Computed values

Nb$_2$TiZrN$_4$ [C2/m], +1% strain applied along the [100] axis
functional: AM05
density of states within about 0.2 eV of the Fermi level: 0.348 states/eV per atom

4H-silver, strained +1.5% in shear between [0001] and [11$\bar{2}$0]
functional: SCC-DFTB (tight binding)
remark: doubtful: the differences between the cells may be largely numerical noise or rounding
density of states within about 0.2 eV of the Fermi level: 0.344 states/eV per atom

Cu3Au-type Pt$_3$Mn, at 1.5 GPa
functional: r2SCAN
density of states within about 0.2 eV of the Fermi level: 0.709 states/eV per atom
mean Fermi velocity: 4.778 10⁵ m/s
spin polarisation near the Fermi level: 21.32 %
largest spin moment on one atom: 4.036 μB
measured: Pt3Mn (Cu3Au type, Pm-3m) at ambient pressure: ordered moment 3.64 μB (for Mn, ordered state)

MnZn [Pm-3m]
functional: PBEsol
density of states within about 0.2 eV of the Fermi level: 0.517 states/eV per atom
mean Fermi velocity: 3.066 10⁵ m/s
largest spin moment on one atom: 2.766 μB
measured: Mn0.50Zn0.50 (alloy, β1, CsCl type, Pm-3m): ordered moment 3.4 μB (for Mn, canted, total Mn moment, neutron diffraction)

NbBiSr$_2$O$_6$ [P4/mmm]
functional: PBE
density of states within about 0.2 eV of the Fermi level: 0.130 states/eV per atom

WC-type niobium nitride
functional: PBE
density of states within about 0.2 eV of the Fermi level: 0.113 states/eV per atom
energy relative to the P63/mmc structure: -190.7 meV/atom

Mo$_2$TiZrSi$_4$ [Pmm2], -2% strain applied along the [001] axis
functional: LDA
density of states within about 0.2 eV of the Fermi level: 0.579 states/eV per atom

PbAlIn$_2$Sr$_2$ [P3m1], under uniaxial strain of +3.6% in the [1$\bar{1}$00] direction, other dimensions fixed
functional: LDA
density of states within about 0.2 eV of the Fermi level: 0.492 states/eV per atom
energy relative to the unstrained cell: 8.115 meV/atom
uniaxial stress, positive in tension: 2.294 GPa

NiCo$_7$ [Pmm2]
functional: LDA
density of states within about 0.2 eV of the Fermi level: 0.857 states/eV per atom
spin polarisation near the Fermi level: -59.27 %
largest spin moment on one atom: 1.617 μB

AlTi$_4$Si$_3$ [Pm]
functional: LDA
density of states within about 0.2 eV of the Fermi level: 0.528 states/eV per atom

TlCuTiN2 [P-4m2]
functional: LDA
density of states within about 0.2 eV of the Fermi level: 0.209 states/eV per atom

Nb$_2$TaHfN$_4$ [P2/m], at 10 GPa
functional: LDA
density of states within about 0.2 eV of the Fermi level: 0.362 states/eV per atom